DFT results

Task: estimate the PBEsol result for a (100) slab of TaW$_2$Mo$_2$ intermetallic in C2/m, no. 12 (12.9-Å-thick slab).
Answer: WF 4.42 eV

Q: What does r2SCAN+rVV10 give for a nanosheet of titanium tin selenide TiSnSe$_4$ in C2/m, no. 12 (3 layers thick)?
A: The WF is 5.89 eV.

Q: What does PBEsol+D3 give for a nanosheet of SSnTe in P3m1, no. 156 (3 layers thick) (remark: doubtful)?
A: The WF is 5.66 eV.

Task: estimate the LAK result for the (11-20) surface of B2NP in R3m (4.4 Å film).
Answer: WF 5.53 eV

Task: estimate the PBEsol+U result for a (10$\bar{1}$0)-oriented film of titanium oxide Ti$_2$O (t ≈ 10 Å, outermost Ti atoms replaced with Ge).
Answer: WF 4.50 eV

Task: estimate the optB88-vdW result for a sheet of 2H-NbS2 in P63/mmc (2 layers).
Answer: WF 6.39 eV

Q: What does PBEsol give for a (010) slab of InSn intermetallic in C2/m, no. 12 (9.9-Å-thick slab)?
A: The WF is 3.99 eV.

Q: What does revPBE give for the (0001) surface of MoPb2 in P6422 (10.1 Å film)?
A: The WF is 3.26 eV.